Simulation summary

crystal; symmetry; case; theory; remark; result
gaseous SnFI; -; name: fluoroiodotin; ωB97M-V//ωB97X-D3(BJ); "not checked against measurements; probably a little low, as the bonds to iodine come out too short"; "VEA 1.33 eV; anion vertical electron detachment energy (VEDE) 1.64 eV"
Mo/TaN/Mo trilayer of bcc Mo(110) and Ta-terminated rock-salt TaN(111), 3 atomic planes thick; -; bottom-up layer order, 6:5:6 surface meshes in the common cell, largest strain 0.9%, in-plane misorientation of close-packed rows 19° between layers 1 and 2 and 19° between layers 2 and 3; r²SCAN; an idealized interface; "σ_Bader(Mo, bottom) -1.9 e/nm²; net Bader charge per unit area of the TaN 3.7 e/nm²; net Bader charge per unit area of the upper Mo -1.9 e/nm²"
NbSi2; P6222; C on Si's site; r2SCAN + defect scattering theory; not checked against measurements; "orientationally averaged specific residual resistivity (dilute limit) 15.2 μΩ cm per at.%; dilute-limit defect resistivity per at.% for current along a 18.1 μΩ cm per at.%; specific residual resistivity along the c axis (dilute limit) 9.51 μΩ cm per at.%"
bare surface of amorphous InGaZnO4; -; reaction NH3 → NH2* + H* (dissociative adsorption), in-plane supercell area of 1.16 nm²; r2SCAN+rVV10; "one patch of a glass that a learned potential made; charges from the smooth valence density"; "total Bader charge of the atoms that came from the gas (at the transition state) 0.10 e; total Bader charge of the atoms that came from the gas (with the products adsorbed) 0.19 e"
isolated neutral V–Cd atom pair; -; state: lowest found, energy reference: free atoms; scalar-relativistic r2SCAN; not checked against measurements; "potential energy of interaction with the atoms 0.25 Å apart 11251.8 eV; potential energy of interaction with the atoms 0.3 Å apart 7287.1 eV; potential energy of interaction with the atoms 0.35 Å apart 4901.7 eV; potential energy of interaction with the atoms 0.4 Å apart 3426.5 eV; potential energy of interaction with the atoms 0.45 Å apart 2469.8 eV; potential energy of interaction with the atoms 0.5 Å apart 1830.7 eV"
gas-phase electron-impact dissociative ionization C2F5I + e⁻ → I⁺ + C2F5 + 2e⁻; -; parent molecule: pentafluoroiodoethane; CCSD(T)//ωB97X-D3(BJ); -; minimum energy thermochemically required for the reaction at 0 K 12.46 eV
N on O's site in amorphous In-Ga-Zn oxide (In:Ga:Zn = 2:1:1); -; at an O site originally bonded to In at 2.10 Å, In at 2.17 Å, In at 2.19 Å, In at 2.38 Å; r²SCAN; "a learned potential made the glass; not checked against measurements, and a related check on crystals missed; the RPA puts such levels lower in energy; one site in one model; includes a lasting rearrangement of the glass"; (+/−) transition level below the conduction band 0.85 eV
gaseous HfF(NH3)⁺; -; singlet, cation of: amminefluorohafnium; ωB97M-V//ωB97X-D3(BJ); spin-contaminated; E(triplet) − E(singlet) 0.39 eV